{"compound": "Sc2GaN3", "space_group": "P3m1", "method": "PET-OMAD-S (machine-learned potential)", "atomic volume [Å³ per atom]": 13.3}
{"compound": "Zr2HfSiO8", "space_group": "I-42m, #121", "system": "pressurized to 10 GPa", "method": "r2SCAN meta-GGA", "atomic volume [Å³ per atom]": 10.3}
{"compound": "YLiS2", "space_group": "I41/amd, #141", "system": "(001) in-plane biaxial strain of +0.8%", "method": "r2SCAN meta-GGA", "low-frequency dielectric constant": 22.2}
{"compound": "AlGa2InAs2P2", "space_group": "P2, #3", "method": "r2SCAN meta-GGA", "atomic volume [Å³ per atom]": 22.8}